- rearranged form of hydroxylated hexagonal La2O3(0001), with OH, after adsorbing 3.3 HF per nm², reaction HF(g) → HF(surface, split or whole), 1.20 nm² cell: HSE06//r2SCAN+rVV10 (remark: not checked against measurements; a rebuilt layer, which a real surface needn't reach) mean reaction energy between zero coverage and this coverage -1.85 eV, mean differential reaction energy over the coverage step from 1.7 per nm² to this coverage -1.95 eV
- Ga2O3 with an amorphous structure, O atom (bonded to 3 Ga at 1.95 to 2.06 Å), pristine, quenched model 3: HSE06 on r2SCAN geometries (remark: such values missed their lab check; a learned potential made the glass) ¹⁷O QCC (C_Q) 3.78 MHz
- hydroxylated α-cristobalite SiO2(101) (single silanols, 4.9 OH/nm²), C atom (in a molecule with no bond to the surface; bonded to 3 H and C; one of 4 alike) of intact adsorbed SiH3(NiPr2), adsorbed at a surface density of 0.61 × 10¹⁴ per cm²: PBEsol ΔSCF on r2SCAN+rVV10 geometries (remark: not checked against measurements) ΔE_B(C 1s) relative to C coordinated by 3 H and one C in SiH3(NiPr2) gas 0.02 eV
- InGaZnO4 (amorphous, low density, 4.75 g/cm³), O atom (bonded to 2 In and 1 Zn; 3.98 Å from the defect) at an O vacancy (charge +2; the missing O was bonded to 2 In, 1 Ga and 1 Zn; nearest metals Ga at 2.1 Å, In at 2.2 Å, In at 2.7 Å, Zn at 2.9 Å and Ga at 3.1 Å): LAK on r2SCAN geometries (remark: such values missed their lab check; a learned potential made the glass; includes a lasting rearrangement of the glass) ¹⁷O QCC (C_Q) 4.62 MHz
- fluorine substituting for oxygen in amorphous indium gallium zinc oxide (In:Ga:Zn = 1:2:1), O site originally coordinated by Ga (1.84 Å), Zn (1.92 Å) and In (2.10 Å): r²SCAN (remark: a learned potential made the glass; not checked against measurements; one site in one model; in a larger cell the conduction band may take its electrons) trap depth E_c − E_t (+1/-1) -0.67 eV
- C54-TiSi2, Ti-vacancy-assisted migration of Ti-site Ge, path: the lowest for long-range travel along one line: RPBE (remark: not checked against measurements) migration energy 3.06 eV
- Re(0001) at a terrace loading of 3.8 F/nm², etch step *ReF5 + *F → ReF6(g) (the Re is an adatom, and takes F from the terrace), 1.05 nm² slab cell: rev-vdW-DF2//r2SCAN+rVV10 (remark: not checked against measurements; the product is barely a minimum) reaction energy with the adsorbed products as the final state 1.04 eV
- *CCHCH2CCCH2CH2CHO + *O → *CCHCH2CCCH2CH2CO + *OH on Ru(0001): harmonic transition-state theory on optB88-vdW//rev-vdW-DF2 (remark: the same calculation in rev-vdW-DF2 missed its lab check on barriers; a lower path, on which other bonds change too, may exist) log10 of the forward rate constant in s⁻¹ at 200 °C, per site at unit coverages -3.8, log10 of the forward rate constant in s⁻¹ at 300 °C, per site at unit coverages -0.8, log10 of the forward rate constant in s⁻¹ at 400 °C, per site at unit coverages 1.3, base-10 logarithm of the per-site reverse rate constant in s⁻¹ at 300 °C and unit coverages 0.4
- diamond cubic Si (Fd-3m), B on Si's site next to interstitial Cr, charge 0, spin 5/2, about C3v symmetry, nucleus: Si with 4 Si at 2.35 to 2.36 Å, 4.61 Å from the atom with the most spin, mean of 3 alike: PBEsol on HSE06 geometries (remark: the isotropic part lacks core polarization) ²⁹Si isotropic hyperfine coupling constant -4.49 MHz, b(²⁹Si) (A∥ = a + 2b) -0.20 MHz
- gaseous Ni(CO), name: carbonylnickel: ωB97M-V//ωB97X-D3(BJ) (remark: not checked against measurements) EA_v 0.34 eV, VDE (anion) 0.39 eV
- Si-Si bond cleavage in Si(OH)3-SiH3 (a cluster model of silicon) by H3PO4 in aqueous solution, microsolvated by 3 extra waters, 1 mol/L etchant, associative route: LC-ωPBE-D3(BJ)/SMD//B3LYP-D4 (remark: this method missed its lab check; in ωB97M-V/SMD it lies below a neighboring minimum, so is no barrier from that side; the vibrations don't confirm a saddle) free energy of the Si–O bond-forming transition state TS1 relative to the isolated reactants at 25 °C 54.9 kJ mol⁻¹
- TiN(111), with a full layer of O in the places of the next N, and H on one O in three, dicarbonyl(methylcyclopentadienyl)(nitrosyl)molybdenum adsorbed, 0.93 nm² cell, gas at 10 Pa: transition-state theory on rev-vdW-DF2//r2SCAN+rVV10 (remark: not checked against measurements) log₁₀ of the equilibrium fractional surface coverage of the undissociated molecule at 250 °C, reactions excluded -7.2
- Rh/InP(110) (single adatom, bare surface): HSE06//r2SCAN+rVV10 (remark: the same calculation in r2SCAN+rVV10 missed its lab check on barriers; it lies within the top layers, so is no ordinary adatom) adatom migration barrier for hopping in the most favorable direction 0.393 eV, activation energy for adatom hopping in the second easiest direction 1.139 eV
- pristine molybdenum (110) substrate, surface Mo atom (bonded to 10 Mo, and to Al of the adsorbate; level with the adsorbate-free surface's top heavy atom; one of 3 alike) beside reacted AlHMe2 (split into CH3Al (on Mo), H (on Mo) and CH3 (on Mo)), adsorbed at a surface density of 0.89 × 10¹⁴ per cm²: RPBE ΔSCF on r2SCAN+rVV10 geometries (remark: its lab check passed, but had no case like this; other products may be lower) binding energy E_b of the molybdenum 3d5/2 level with respect to the Fermi energy after calibration to one experimental line 227.54 eV, Mo 3d5/2 BE shift from the substrate signal -0.36 eV
- freestanding HfO2 membrane with (101) faces and 8 cation layers, derived from the polar oIII polymorph (Pca2_1), polar axis along c, 1 O per surface replaced by 2 F each, per 36 Å² cell: HSE06 on r2SCAN+rVV10 geometries (remark: not checked against measurements; it may have no barrier to the lower form; only metastable; the k-mesh can miss a band edge) electron affinity from the bulk CBM at the positive polar surface 2.14 eV, electron affinity χ of the negatively poled surface, referenced to the bulk conduction band minimum 4.61 eV
- amorphous In-Ga-Zn oxide (In:Ga:Zn = 1:1:4), O atom (of a hydroxyl; neighbours Ga at 1.92 Å (which has 4 O), Zn at 2.09 Å (4 O), Zn at 2.14 Å (4 O); H at 1.004 Å; 1.0 Å from the defect) at interstitial H (charge +1; as a hydroxyl; nearest metals Ga at 2.5 Å, Zn at 2.5 Å, Zn at 2.5 Å, Zn at 2.6 Å and Zn at 2.9 Å): HSE06 ΔSCF on r2SCAN geometries (remark: a learned potential made the glass; without the cell's charged background, about 0.2 eV higher per unit of positive charge) O 1s core-level binding energy shift relative to the O average in the defect-free film 2.13 eV
- elementary step CH3N(CH3)CH2C(CH3)(O)O* + * → CH3N(CH3)CH2C(CH3)O* + O* on Cu(111): harmonic transition-state theory on rev-vdW-DF2 (remark: this method missed its lab check on barriers) log10(k_f/s⁻¹) at 200 °C 10.0, log10(k_f/s⁻¹) at 300 °C 10.6, log10(k_f/s⁻¹) at 400 °C 11.0
- C15 Ni2Zr, at the r2SCAN equilibrium geometry: LAK + Boltzmann transport with a constant mean free path (remark: not checked against measurements; the lattice has imaginary phonons at 295 K in one or more functionals) transverse ordinary magnetoresistance Δρ/ρ_0 (three-axis mean, B × mean free path = 100 T·nm) 1.5 %, transverse ordinary magnetoresistance Δρ/ρ_0 (three-axis mean, B × mean free path = 1000 T·nm) 48 %, orbital Δρ_∥/ρ_0 averaged over three axes at Bℓ = 100 T·nm 1.0 %, orbital Δρ_∥/ρ_0 averaged over three axes at Bℓ = 1000 T·nm 19 %
- β-Si3N4(0001) (OH: 6.0 nm⁻², NH: 6.0 nm⁻²), etch step (*N)2(*NH)SiF + HF(g) + HF(g) → (*N)2SiF2···*NH2 + HF(g) (HF adding across the Si-N back bond (to *NH), with a second HF as the proton's relay), A_cell = 1.50 nm²: rev-vdW-DF2//r2SCAN+rVV10 (remark: not checked against measurements; the surface is metastable, as it has a lower form) co-adsorption energy of the two reactant molecules (negative if bound) -1.01 eV, reaction energy from separated reactants to separated products 0.30 eV, ΔE_rxn from isolated reactants to adsorbed products (before desorption) -0.34 eV, energy required to desorb the volatile reaction product 0.64 eV
- GaN, layered hexagonal, buckling suppressed by constraint, La dopant on 8.33% of cation sites, in-plane lattice fixed to that of wurtzite (0001) at -2% biaxial strain, one Ga44La4N48 special quasirandom structure: DFT-LDA (remark: not checked against measurements) total energy difference with respect to the wurtzite-phase film 552.4 meV per formula unit
- P21/c monoclinic Hf0.5Zr0.5O2 with 6.25% Y and 3.12% Ge cation-site substitution and 1.56% compensating O-site vacancies, fully relaxed Zr15Hf14Y2GeO63 supercell, one special quasi-random structure: r2SCAN+rVV10 (remark: not checked against measurements) bulk modulus K (VRH) 178 GPa, shear modulus (Voigt–Reuss–Hill average) 89 GPa
- surface step RuH(PF3)4(ads) → Ru(PF3)4(ads) + H(ads) on CsCl-structured RuSi(110) with mixed Ru/Si termination: harmonic transition-state theory on optB88-vdW//rev-vdW-DF2 (remark: the same calculation in rev-vdW-DF2 missed its lab check on barriers; only an estimate, as no saddle converged) log10(k_f/s⁻¹) at 200 °C 7.1, log10(k_f/s⁻¹) at 300 °C 8.2, log10(k_f/s⁻¹) at 400 °C 8.9, base-10 logarithm of the per-site reverse rate constant in s⁻¹ at 300 °C and unit coverages 3.2
- gas-phase dissociative electron attachment e⁻ + GeMe3(CH2Ph) → GeMe2(CH2Ph)⁻ + CH3: PBE0-D3(BJ)//ωB97X-D3(BJ) (remark: not checked against measurements) thermodynamic energy threshold E_thr at 0 K 1.89 eV
- Lu3TlC (Pm-3m), r2SCAN structure: r2SCAN + Boltzmann transport with a constant mean free path (remark: this method missed its lab check; its Fermi surface is small, so slight doping could change this greatly) 295 K Hall concentration (unsigned, from the mean Hall coefficient) 0.0367 ×10²² cm⁻³, μ_H/λ at 295 K (mean free path λ in nm) 8.19 cm2/V·s
- interstitial O near the interface of amorphous Al2O3 on amorphous InGaZnO4, 1.5 Å into the amorphous InGaZnO4 from interface 1, bonded to 1 O at charge +2, bonded to 1 Al + 1 Ga at charge -2: HSE (remark: one site in one model; a metastable level; the glass itself may hold the carrier; includes a wider rearrangement of the stack; not converged with the cell's size; this method missed its lab check; includes rebonding) Franck–Condon (vertical) transition level from charge 0 to +1, above E_v of a-InGaZnO4 0.20 eV, reorganization energy in the final charge state, q = 0 → +1 1.68 eV, ΔQ (+1/0) 13.3 amu^½ Å
- gas-phase ligand exchange between Ni(TMEDA)Cl2 and SiH2Cl2 to give NiH(TMEDA)Cl and SiHCl3, tmeda: tetramethylethylenediamine: transition-state theory with Eckart tunneling on PBE0-D3(BJ)//ωB97X-D3(BJ) (remark: not checked against measurements) decadic logarithm of the reaction rate constant in cm³ per molecule per second at 100 °C in the high-pressure limit -20.6, decadic logarithm of the reaction rate constant in cm³ per molecule per second at 200 °C in the high-pressure limit -19.5, decadic logarithm of the reaction rate constant in cm³ per molecule per second at 300 °C in the high-pressure limit -18.9, decadic logarithm of the reaction rate constant in cm³ per molecule per second at 400 °C in the high-pressure limit -18.5
- reaction Mo((CH3)3CNH)((CH3)3CN)(NH3)* → Mo((CH3)3CNH)((CH3)3CN)(NH2)* + H* on Mo/N-terminated β-Mo2N(001): RPBE//rev-vdW-DF2 (remark: the program warned about an electronic state; the barrier may be too low, as DFT didn't follow the whole path) activation energy from the adsorbed reactant 0.84 eV
- Ni (Fm-3m, #225), solute element Ag at the (111)-oriented free surface, unreconstructed (557) slab with close-packed, square-faceted ledges and 12.0 Å terraces, Ag as a ledge adatom, 1 per 7.3 Å of ledge: GGA-PBEsol (remark: converged only to about 0.04 eV) work function minus that of the bare surface -0.20 eV
- lone Rh adatom on an In-doped Rh(111) surface (1/4 of top-layer sites substituted): RPBE (remark: not checked against measurements; the added element's arrangement is assumed) adatom migration barrier for hopping in the most favorable direction 0.574 eV
- initially bare Al(100), after adsorbing 18.9 F per nm², 1.27 nm² cell: r2SCAN+rVV10 (remark: a rebuilt layer, which a real surface needn't reach) Bader charge averaged over added fluorine atoms that each bind 2 Al and sit over 0.6 Å below one or more of those -0.92 e, avg. F-Al bond length (added F bonded to 2 Al, ≥1 of them over 0.6 Å above it) 1.826 Å
- freestanding Hf0.5Zr0.5O2 membrane with (100) faces and 8 cation layers, derived from the tetragonal P42/nmc polymorph, orientation referred to a 3.6 Å × 3.6 Å × 5.2 Å cell, cation planes alternately Hf and Zr, 3 surface O replaced 1:1 with NH per 37 Å² on each face: r2SCAN+rVV10 (remark: not checked against measurements; it may have no barrier to the lower form; sensitive to the arrangement of H; only metastable; the k-mesh can miss a band edge) VBM depth below the mean vacuum level of the two faces 4.74 eV, EA (average of both surfaces) 0.96 eV, computed band gap (counting any surface states) 3.77 eV
- clean α-Al2O3(0001), N atom (bonded to 2 H and N) of intact adsorbed N2H4, adsorbed at a surface density of 0.73 × 10¹⁴ per cm²: HSE06 ΔSCF on r2SCAN+rVV10 geometries N 1s XPS binding energy referred to the vacuum level of the surface before adsorption and calibrated to a single measured peak 405.93 eV